DFT results

PBEsol predicts that rock-salt MgO with 1 B in place of Mg and 1 N in place of O in a 16 f.u. cell (lowest arrangement found, stress-free, space group Cm, pseudocubic axes a ≤ b ≤ c) (remark: not checked against measurements; includes local shifts around the defects) has an average a-axis polar displacement of magnesium atoms of 0.020 Å, an average Mg polar off-centering along b of 0.036 Å, a mean polar displacement Δ_Mg along c of 0.036 Å and a polarization estimated from nominal ionic charges of 24.6 μC/cm².